Computed values

Within HSE06, the (100) surface of Li2ScInO4 [I-4m2] (6.4 Å film) is found to have a calculated smallest direct gap of 4.429 eV. The (110) facet of SiSe$_{2}$ [I-42d] (10.0 Å slab) was studied in PBE0@PBE, where its calculated smallest direct gap equals 3.671 eV. Within PBE0@PBE, the (11-20) surface of AgBiS2 [R-3m] (8.1 Å film) is found to have a calculated smallest direct gap of 2.400 eV. InGa3AlP5 [R3m] was studied in r²SCAN, where its calculated smallest direct gap equals 1.611 eV. A slab cut parallel to the (001) plane of ScN (roughly 14 Å in thickness, outermost Sc sites occupied by In) was studied in HSE03 (remark: doubtful: the step to a band edge, which was taken from another method's bands, may not hold here), where its calculated smallest direct gap equals 1.068 eV. The (110) surface of YScInN3 [I4mm] (4.7 Å film) was studied in PBEsol, where its calculated smallest direct gap equals 0.627 eV. Within HSE06@PBE, the (001) facet of GeSi$_{2}$ [C2/m] (film thickness: 3.8 Å, termination: H) is found to have a calculated smallest direct gap of 2.759 eV. Within HSE06@PBE, the (110) facet of MgCdO$_{2}$ [P4/mmm] (4.6 Å slab) is found to have a calculated smallest direct gap of 3.398 eV.